Calculated properties

With HSE06 with spin-orbit coupling where it matters, at 300 K, we obtain for Ca3CdMgO5 in P1, no. 1 a m*_DOS,e (HSE06) of 0.38 m_0.

Calculations on GeO6Sr2Ti in Fm-3m, no. 225 with HSEsol yield a calculated E_gap of 4.51 eV.